Computed values

wurtzite GaN, Mn_Ga-Sc_Ga associate, charge +2, spin 1, about Cs symmetry, nucleus: Ga with 4 N at 1.92 to 2.08 Å, 3.19 Å from the atom with the most spin by r²SCAN on HSE06 geometries (remark: the isotropic part lacks core polarization; in a test radical the isotropic part was over 25% off the all-electron value) => Fermi contact term for ⁶⁹Ga 25.2 MHz, b(⁶⁹Ga) (axial hf term, A∥ = a + 2b) 2.07 MHz
cubic GaP, point defect Ti_Ga, charge -1, spin 1, about Td symmetry, nucleus: Ga with 4 P at 2.35 to 2.36 Å, 7.72 Å from the atom with the most spin, mean of 12 alike by r²SCAN on HSE06 geometries (remark: the isotropic part lacks core polarization; in a test radical the isotropic part was over 25% off the all-electron value) => Fermi contact term for ⁶⁹Ga 2.85 MHz, b(⁶⁹Ga) (axial hf term, A∥ = a + 2b) 0.10 MHz
beta-Ga2O3 [C2/m], Be on Ga's site next to a vacancy of O, charge 0, spin 1/2, on the Ga site with 4 O at a mean 1.84 Å and the O site with 3 Ga at a mean 1.91 Å, about Cs symmetry, nucleus: Ga with 4 O at 1.83 to 1.88 Å, 3.42 Å from the atom with the most spin by PBEsol on HSE06 geometries (remark: this charge is never the stable one; the isotropic part lacks core polarization) => Fermi contact term for ⁶⁹Ga 173 MHz, b(⁶⁹Ga) (axial hf term, A∥ = a + 2b) 3.73 MHz
zinc-blende GaAs [F-43m], N on As's site next to Sn on Ga's site, charge 0, spin 1/2, about C3v symmetry, nucleus: Ga with 1 N at 2.03 Å and 3 As at 2.47 to 2.52 Å, 2.03 Å from the atom with the most spin, mean of 3 alike by DD-PBE0 on HSE06 geometries (remark: a mean over unlike nuclei or directions; the isotropic part lacks core polarization) => Fermi contact term for ⁶⁹Ga 46.1 MHz, b(⁶⁹Ga) (axial hf term, A∥ = a + 2b) 3.52 MHz
rutile SnO2 [P42/mnm], Ga on Sn's site next to Ga on Sn's site, charge -1, spin 1/2, about Cs symmetry, nucleus: Ga with 6 O at 1.92 to 2.17 Å, part of the defect, 2.17 Å from the atom with the most spin by HSE06 (remark: the isotropic part lacks core polarization) => Fermi contact term for ⁶⁹Ga -32.1 MHz, b(⁶⁹Ga) (axial hf term, A∥ = a + 2b) -0.24 MHz